Calculated properties

crystal	space group	theory	colour CIELAB (L*)	colour CIELAB (a*)	colour CIELAB (b*)	colour CIELAB (C*)
TiTaMnRh	P4mm	DFT (r2SCAN)	77	0.00	-3	4
Y6BiAs2Se3	C2/m	r²SCAN+rVV10	55	-1	-11	11
Nb3NiB7	Cmcm	DFT (r2SCAN)	81	-1	6	6
Ba2Zn3In4Ge	P-4m2	DFT (r2SCAN)	79	3	-2	3